Simulation summary

With GFN1-xTB (tight binding), we obtain for WSSe [R3m] (remark: doubtful: it relaxed to a cell whose proportions differ from the given one's by over 8%) an energy measured from that of the P3m1 ordering with an unlike-pair fraction of 13% of -2.422 meV/atom.